Computed values

## magnesium cobalt oxide (MgCo₂O₄) [Fd3̄m]
r2SCAN+U results
modulus of rigidity (G): 86 GPa
Young's modulus: 228 GPa